At the r2SCAN level, Mg2GaSn3 in P4/mmm shows an abs(C_Q) for Ga of 7.39 MHz and a highest NQR transition frequency for Ga of 3.70 MHz.

At the r2SCAN level, HfNiB3 in Cmcm shows an abs(C_Q) for Ni of 6.72 MHz and a highest NQR transition frequency for Ni of 3.64 MHz.

At the r2SCAN level, Mg2Cu2Ge in C2/c shows an abs(C_Q) for Cu of 18.0 MHz, a highest NQR transition frequency for Cu of 9.21 MHz, an EFG tensor eigenvalue V_zz for Ge of -4.26 ×10²¹ V/m², an asymmetry parameter η of the Ge EFG tensor of 0.14, an abs(C_Q) for Ge of 20.2 MHz and a highest NQR transition frequency for Ge of 3.36 MHz.

At the r2SCAN level, BiInO3 in Pnma shows an abs(C_Q) for In of 51.2 MHz and a highest NQR transition frequency for In of 8.08 MHz.

According to r2SCAN, Ta4CuP in P4/mcc has an abs(C_Q) for Cu of 3.58 MHz, a highest NQR transition frequency for Cu of 1.79 MHz, an EFG tensor eigenvalue V_zz for P of 7.17 ×10²¹ V/m² and an asymmetry parameter η of the P EFG tensor of 0.00.

According to r2SCAN, LuThPd2 in Amm2 has an abs(C_Q) for Th of 1132 MHz and a highest NQR transition frequency for Th of 323 MHz.

According to r2SCAN, Ca2LaGeN in P4/mmm has an abs(C_Q) for La of 140 MHz, a highest NQR transition frequency for La of 30.0 MHz, an EFG tensor eigenvalue V_zz for Ge of 1.86 ×10²¹ V/m², an asymmetry parameter η of the Ge EFG tensor of 0.00, an abs(C_Q) for Ge of 8.82 MHz and a highest NQR transition frequency for Ge of 1.47 MHz.

At the r2SCAN+rVV10 level, Sr2BiBr in R-3m shows an abs(C_Q) for Bi of 183 MHz, a highest NQR transition frequency for Bi of 30.5 MHz, an EFG tensor eigenvalue V_zz for Br of -7.38 ×10²¹ V/m², an asymmetry parameter η of the Br EFG tensor of 0.00, an abs(C_Q) for Br of 55.1 MHz and a highest NQR transition frequency for Br of 27.6 MHz.

According to r2SCAN, Sr2HfO4 in Pbam has an abs(C_Q) for Hf of 2565 MHz and a highest NQR transition frequency for Hf of 498 MHz.

At the r2SCAN level, CsMg(NH)(NH2) in Pnma shows an abs(C_Q) for Mg of 6.78 MHz and a highest NQR transition frequency for Mg of 1.96 MHz.

At the r2SCAN level, Sc4CoPt2Zn in R-3m shows an abs(C_Q) for Zn of 0.781 MHz and a highest NQR transition frequency for Zn of 0.233 MHz.

According to r2SCAN, Cs2Th(NO3)6 in P21/c has an abs(C_Q) for Th of 641 MHz and a highest NQR transition frequency for Th of 181 MHz.

According to r2SCAN, Nb2VSe4 in C2/m has an abs(C_Q) for V of 0.619 MHz and a highest NQR transition frequency for V of 0.123 MHz.

At the r2SCAN+rVV10 level, CoTa2S6 in C2/m shows an abs(C_Q) for Ta of 1169 MHz and a highest NQR transition frequency for Ta of 242 MHz.

According to r2SCAN, Cs2ReClF5 in I4mm has an abs(C_Q) for Re of 214 MHz, a highest NQR transition frequency for Re of 64.2 MHz, an EFG tensor eigenvalue V_zz for Cl of 12.6 ×10²¹ V/m², an asymmetry parameter η of the Cl EFG tensor of 0.00, an abs(C_Q) for Cl of 25.0 MHz and a highest NQR transition frequency for Cl of 12.5 MHz.

At the r2SCAN level, Sc2MgCoC in P4/mmm shows an abs(C_Q) for Mg of 5.70 MHz, a highest NQR transition frequency for Mg of 1.71 MHz, an EFG tensor eigenvalue V_zz for Co of -4.26 ×10²¹ V/m², an asymmetry parameter η of the Co EFG tensor of 0.00, an abs(C_Q) for Co of 43.3 MHz and a highest NQR transition frequency for Co of 9.28 MHz.

At the r2SCAN level, BaCuInSn2 in Imm2 shows an abs(C_Q) for Cu of 2.70 MHz, a highest NQR transition frequency for Cu of 1.55 MHz, an EFG tensor eigenvalue V_zz for In of 9.06 ×10²¹ V/m², an asymmetry parameter η of the In EFG tensor of 0.58, an abs(C_Q) for In of 169 MHz and a highest NQR transition frequency for In of 27.4 MHz.

According to r2SCAN, ZrAg2Zn in P4mm has an abs(C_Q) for Zn of 0.747 MHz and a highest NQR transition frequency for Zn of 0.224 MHz.

According to r2SCAN+U, SrCaCr(PO4)2 in P-1 has an abs(C_Q) for Ca of 1.55 MHz, a highest NQR transition frequency for Ca of 0.329 MHz, an EFG tensor eigenvalue V_zz for Cr of -1.63 ×10²¹ V/m², an asymmetry parameter η of the Cr EFG tensor of 0.52, an abs(C_Q) for Cr of 5.92 MHz and a highest NQR transition frequency for Cr of 3.09 MHz.

At the r2SCAN level, ZrCo2Ga3 in Cmcm shows an abs(C_Q) for Co of 9.84 MHz and a highest NQR transition frequency for Co of 2.03 MHz.

At the r2SCAN level, V6Ga2Al in P-1 shows an abs(C_Q) for Al of 6.07 MHz and a highest NQR transition frequency for Al of 1.63 MHz.

According to r2SCAN, MgIrIn4 in I4/mcm has an abs(C_Q) for In of 214 MHz and a highest NQR transition frequency for In of 34.1 MHz.

According to r2SCAN, Sr2Au2Al in C2/c has an abs(C_Q) for Al of 3.18 MHz and a highest NQR transition frequency for Al of 0.948 MHz.

According to r2SCAN, Co2PdGa3 in P4/mmm has an abs(C_Q) for Pd of 10.5 MHz and a highest NQR transition frequency for Pd of 3.15 MHz.

According to r2SCAN+rVV10, BaPdSnSb in Cmcm has an abs(C_Q) for Sb of 413 MHz and a highest NQR transition frequency for Sb of 114 MHz.

According to r2SCAN, FrAgGeF6 in P312 has an abs(C_Q) for Ge of 0.361 MHz, a highest NQR transition frequency for Ge of 0.060 MHz, an EFG tensor eigenvalue V_zz for F of 12.8 ×10²¹ V/m² and an asymmetry parameter η of the F EFG tensor of 0.24.

According to r2SCAN+rVV10, CsTl2InCl6 in R-3 has an abs(C_Q) for Cl of 19.9 MHz and a highest NQR transition frequency for Cl of 10.1 MHz.

According to r2SCAN, Sr2ScHO3 in P4/nmm has an abs(C_Q) for H of 0.010 MHz and a highest NQR transition frequency for H of 0.008 MHz.

According to r2SCAN, Zr2Ti2BiAs in I4mm has an abs(C_Q) for Bi of 131 MHz, a highest NQR transition frequency for Bi of 21.9 MHz, an EFG tensor eigenvalue V_zz for As of -1.47 ×10²¹ V/m², an asymmetry parameter η of the As EFG tensor of 0.20, an abs(C_Q) for As of 11.1 MHz and a highest NQR transition frequency for As of 5.57 MHz.

According to r2SCAN, ZrTi2Ir3 in P4/mmm has an abs(C_Q) for Ti of 6.47 MHz and a highest NQR transition frequency for Ti of 1.39 MHz.

At the r2SCAN level, CaCeO2Te in I4mm shows an abs(C_Q) for O of 0.928 MHz, a highest NQR transition frequency for O of 0.277 MHz, an EFG tensor eigenvalue V_zz for Te of -6.13 ×10²¹ V/m² and an asymmetry parameter η of the Te EFG tensor of 0.00.

At the r2SCAN+rVV10 level, TaOSCl7 in Pnma shows an abs(C_Q) for O of 8.15 MHz, a highest NQR transition frequency for O of 2.45 MHz, an EFG tensor eigenvalue V_zz for S of -18.5 ×10²¹ V/m², an asymmetry parameter η of the S EFG tensor of 0.01, an abs(C_Q) for S of 31.0 MHz and a highest NQR transition frequency for S of 15.5 MHz.